Computed values

We ran PBEsol on AuInSb (#216) and found that its average volume per atom is 24.7 Å3/atom.
When NbV2C (010) (#63) (t_film = 8.8 Å) is calculated with PBEsol, the E_surf is 3.11 J/m^2.
When Pb substituting for In (10-fold site) in Ag4In5 (C2/m) (1 in 15) is calculated with LDA (remark: doubtful: it includes the strain energy of another functional's geometry), the substitutional energy is 0.16 eV.
We ran EAM (force field) on Ag9Cu (#123) and found that its average volume per atom is 16.6 Å3/atom.
We ran SOGGA on LaYbSe2S (Cmc21) (remark: doubtful) and found that its orientationally averaged electronic relative permittivity εr,∞ is 8.729 and its orientationally averaged refractive index in the long-wavelength limit is 2.954.
We ran r2SCAN on Ta2RuCoNi4 (#65) and found that its average volume per atom is 12.4 Å3/atom.
When S incorporated on the As sublattice in In3AlAsSb3 (#38) (1-in-4 replacement) is calculated with PET-OMAD-S (machine-learned potential), the substitutional energy is -0.53 eV.
We ran LDA on Si incorporated on the S sublattice in 2H-WS2 (1-in-16 replacement) (remark: doubtful) and found that its net magnetic moment of the simulation cell (spin only) is 0.188 μB and its largest atomic spin magnetic moment is 0.105 μB.
We ran PBEsol on NiGaF6 (R-3) and found that its DOS within ~0.2 eV of EF is 0.484 states/eV per atom, its spin polarization near EF is 99.82 % and its largest atomic spin magnetic moment is 0.803 μB.
When Si substituting for P (4-fold site) in RbKAuP (Amm2) (1 in 8) is calculated with HSE06, the theoretical largest gap near EF is 0.720 eV, the theoretical occupied-unoccupied gap is 0.720 eV, the net magnetic moment of the simulation cell (spin only) is 1 μB and the largest atomic spin magnetic moment is 0.201 μB.
We ran HSE06 on a (001) film of SrNi2Ga2 (about 9 Å thick (on the ordered crystal's own axes)) and found that its theoretical band-gap energy is 0.00 eV.
When the (100) surface of CoPd2 (C2/m) (14.5 Å film) is calculated with r2SCAN, the nearest-neighbor distance averaged over all atoms is 2.523 angstrom, the vertical distance between the film's topmost and bottommost nuclei is 13.96 angstrom and the minimum interatomic distance is 2.453 angstrom.
We ran r2SCAN+SOC on neutral Al on the Zn site in Y3Zn2Al3 (#63) (48-atom host supercell) and found that its DOS within ~0.4 eV of EF is 0.627 states/eV per atom.
We ran HSE06+D3(BJ) on neutral Mo on the Ta site (site 1 of 2) in Ta2WMoS8 (#156) (48-atom host supercell) and found that its DOS within ~0.4 eV of EF is 0.238 states/eV per atom.
We ran r2SCAN on NbW3Mo6 (010) (#11) (t_film = 6.7 Å) and found that its DOS within ~0.2 eV of EF is 0.896 states/eV per atom.
We ran PBEsol on the (010) surface of Ca2In (Pnma) (8.0 Å film) and found that its DOS within ~0.2 eV of EF is 1.001 states/eV per atom.